Calculated properties

[r2SCAN+rVV10 with independent particles and HSE06's gap, where absorption reaches 1 per μm] monoclinic Cu2ZrBr6 in Cm (remark: by direct transitions alone, 0.09 eV above the indirect gap): E(α = 1 μm⁻¹) = 3.07 eV
[r2SCAN+rVV10 with independent particles and HSE06's gap, where absorption reaches 1 per μm] Cs2SnCl4 in I4/mmm: E(α = 1 μm⁻¹) = 1.97 eV
[r2SCAN+rVV10 with independent particles and G0W0's gap, where absorption reaches 1 per μm] monoclinic antimony telluroiodide in C2/m (remark: by direct transitions alone, 0.45 eV above the indirect gap): E(α = 1 μm⁻¹) = 1.84 eV
[r2SCAN with independent particles and HSE06's gap, where absorption reaches 1 per μm] monoclinic calcium squarate in C2/m, gap: HSE06, wavelength: 589, thickness: 500 (remark: by direct transitions alone, 0.18 eV above the indirect gap): E(α = 1 μm⁻¹) = 3.92 eV